Simulation summary

film of SrTiO₃(100) [Pm3̄m] (distorted by relaxation) on SrRuO₃(010) [Pnma] | r²SCAN+rVV10 (remark: this method missed its lab check) | out-of-plane high-frequency dielectric constant of the film 5.64
P63mc BeO(11-20) on Fm-3m TaC(100) | r²SCAN+rVV10 (remark: this method missed its lab check) | out-of-plane high-frequency dielectric constant of the film 2.95
film of La₂Si₂O₇(001) [P2₁/c] on Ru(101̄0) [P6₃/mmc] | r²SCAN+rVV10 (remark: this method missed its lab check) | out-of-plane high-frequency dielectric constant of the film 3.27
film of SiO₂(101̄0) [P3₂21] on RuAl(110) [Pm3̄m] | r²SCAN+rVV10 (remark: this method missed its lab check) | out-of-plane high-frequency dielectric constant of the film 2.43
P41212 SiO2(100) on Fm-3m Al(110) | r²SCAN+rVV10 (remark: this method missed its lab check) | out-of-plane high-frequency dielectric constant of the film 2.27
Pmc21 AlGaN2(100) on Fm-3m Cu(110) | r²SCAN+rVV10 (remark: this method missed its lab check) | out-of-plane high-frequency dielectric constant of the film 4.77
film of La₂O₃(0001) [P3̄m1] on Fe(111) [Im3̄m] | r²SCAN+rVV10 (remark: this method missed its lab check) | out-of-plane high-frequency dielectric constant of the film 4.43
Pnma SrZrO3(001) on Im-3m Ta(110) | r²SCAN+rVV10 (remark: this method missed its lab check) | out-of-plane high-frequency dielectric constant of the film 4.29
film of Al₂O₃(0001) [R3̄c] on NiAl(111) [Pm3̄m], which rearranged | r²SCAN+rVV10 (remark: this method missed its lab check) | out-of-plane high-frequency dielectric constant of the film 3.09
film of GeO₂(101̄0) [P3₁21] on WC(112̄0) [P6̄m2] | r²SCAN+rVV10 (remark: this method missed its lab check) | out-of-plane high-frequency dielectric constant of the film 3.00
film of SiO₂(001) [I4̄2d] (distorted by relaxation) on Ta(100) [Im3̄m] | r²SCAN+rVV10 (remark: this method missed its lab check) | out-of-plane high-frequency dielectric constant of the film 2.30
R-3c LaAlO3(11-20), distorted by relaxation, on Fm-3m CoSi2(110) | r²SCAN+rVV10 (remark: this method missed its lab check) | out-of-plane high-frequency dielectric constant of the film 4.46
film of BeO(101̄0) [P6₃mc] on Rh(100) [Fm3̄m] | r²SCAN+rVV10 (remark: this method missed its lab check) | out-of-plane high-frequency dielectric constant of the film 2.95
C2/c Ta2O5(100) on P-6m2 WC(11-20) | r²SCAN+rVV10 (remark: this method missed its lab check) | out-of-plane high-frequency dielectric constant of the film 5.12
film of SiO₂(101̄0) [P3₂21] on Pd(111) [Fm3̄m] | r²SCAN+rVV10 (remark: this method missed its lab check) | out-of-plane high-frequency dielectric constant of the film 2.43
film of AlN(101̄0) [P6₃mc] on Mo(110) [Im3̄m] | r²SCAN+rVV10 (remark: this method missed its lab check) | out-of-plane high-frequency dielectric constant of the film 4.20